Compound & Symmetry & Case & Functional & Remark & First plasmon energy E$_{p}$ (best-conducting or mean polarisation) [eV] \\
\hline
BaTlSn$_{4}$ & P6/mmm & - & r2SCAN, for the best-conducting or the mean polarisation & - & 11.61 \\
Rb$_{2}$Te$_{7}$ & P4/m & - & r2SCAN+rVV10, for the best-conducting or the mean polarisation & - & 4.38 \\
SrYS$_{2}$ & R$\bar{3}$m & wavelength: 633, thickness: 10 & PBEsol, for the best-conducting or the mean polarisation & - & 2.04 \\
SrPd & Pm$\bar{3}$m & - & r2SCAN, for the best-conducting or the mean polarisation & above a zero of ε1 at 0.55 eV that is too damped to count & 9.77 \\
YNiIn & P$\bar{6}$2m & - & r2SCAN, for the best-conducting or the mean polarisation & above a zero of ε1 at 1.24 eV that is too damped to count & 13.79 \\
ScVC$_{2}$ & R$\bar{3}$m & - & r2SCAN, for the best-conducting or the mean polarisation & above a zero of ε1 at 0.46 eV that is too damped to count & 12.29 \\
Li$_{2}$BaCu$_{2}$Si$_{2}$ & R$\bar{3}$m & wavelength: 633, thickness: 10 & r2SCAN, for the best-conducting or the mean polarisation & - & 2.58 \\
Sr$_{2}$Mg$_{15}$Hg$_{2}$ & R$\bar{3}$m & - & r2SCAN, for the best-conducting or the mean polarisation & - & 10.11 \\
Heusler LuNi$_{2}$Sn & - & - & r2SCAN+rVV10, for the best-conducting or the mean polarisation & above a zero of ε1 at 1.25 eV that is too damped to count & 15.00 \\
GeNbS4 & Pm & - & r2SCAN, for the best-conducting or the mean polarisation & above a zero of ε1 at 1.20 eV that is too damped to count & 20.02 \\
YRh$_{3}$Si$_{2}$ & Imma & - & r2SCAN+rVV10, for the best-conducting or the mean polarisation & - & 19.34 \\
Ca2InN & Cmcm & - & r2SCAN, for the best-conducting or the mean polarisation & - & 11.10 \\